Calculated properties

1. tetragonal Ni-Rh-Zn-In compound NiRh₄ZnIn₂ (P4/mmm): DFT-r2SCAN total magnetic moment per atom 0.28 Bohr magnetons per atom
2. hexagonal scandium zirconium rhodium telluride (Sc₃Zr₃RhTe₂) (P6̄2m): DFT-r2SCAN average volume of scandium atoms by Bader partitioning 13.4 Å³, average volume of zirconium atoms by Bader partitioning 20.0 Å³, average volume of rhodium atoms by Bader partitioning 29.5 Å³, average volume of tellurium atoms by Bader partitioning 34.1 Å³
3. orthorhombic Hf-Zr-Co compound Hf₃ZrCo (Cmmm): DFT-r2SCAN bare Drude plasma energy 3.36 eV, minimum unscreened plasma energy over polarizations 2.21 eV, lowest bulk plasmon energy 17.06 eV, solar absorptance at zero transmittance 41 %, visible transmittance T_vis at a film thickness of 10 nm 21 %, hyperbolic bandwidth 0.00 eV
4. CsH2PO4 (P21): DFT-r2SCAN band-gap shift per unit pressure 206 meV/GPa, calculated volume deformation potential of the band gap aV -4.32 eV, calculated volume deformation potential of the minimum direct band gap -4.55 eV, hydrostatic bulk modulus 20.9 GPa